{"compound": "Sc2AlN3", "space_group": "I4/mmm, No. 139", "system": "uniaxial strain ∥ [001]: +2.25%", "method": "GAM", "average volume per atom [Å³ per atom]": 10.9}
{"compound": "SrCu2Te2", "space_group": "I4/mmm, No. 139", "method": "DFT-HSE06", "calculated bandgap energy [eV]": 1.19}
{"compound": "CsCl-type CoSi", "space_group": "Pm-3m, No. 221", "system": "uniaxial strain ∥ [001]: +1%", "method": "HSE12s", "calculated bandgap energy [eV]": 0.00}
{"compound": "Pb3HgSeTe3", "space_group": "Amm2, No. 38", "method": "mBEEF", "calculated Eg (direct) [eV]": 0.908}